DFT results

| formula | case | functional | remark | ⁷¹Ga NMR quadrupolar coupling parameter C_Q [MHz] | asymmetry parameter η of the electric field gradient tensor |
|---|---|---|---|---|---|
| non-crystalline InGaZnO4 formed by cooling at 3 kelvin per picosecond | Ga atom (bonded to 5 O; 2.52 Å from the defect) at interstitial H (charge +1; as a hydroxyl; nearest metals Ga at 2.5 Å, Zn at 2.7 Å, Zn at 2.7 Å, In at 2.8 Å and Zn at 2.8 Å) | DFT (r2SCAN) | such values missed their lab check; a learned potential made the glass | 26.2 | 0.57 |